Simulation summary

Crystal	Case	Theory	Remark	Core-level Y 3d5/2 binding-energy shift (relative to the substrate's own line) [eV]	Initial-state part of the Y 3d5/2 shift (relative to the substrate's own line) [eV]	Final-state (screening) part of the Y 3d5/2 shift (relative to the substrate's own line) [eV]
pristine bixbyite-type Y2O3(111)	surface Y atom (bonded to 5 O, and to Cl of the adsorbate; 1.1 Å below the adsorbate-free surface's top heavy atom; Y-O 2.17 to 2.55 Å, Y-adsorbate Cl 2.91 Å) beside reacted HfCl4 (split into Cl3Hf (on O and Y) and Cl (on Y)), at a coverage of 0.52/nm²	r2SCAN ΔSCF on r2SCAN+rVV10 geometries	its lab check passed, but had no case like this; other products may be lower; less sure for a transition metal in a compound	0.74	0.72	0.02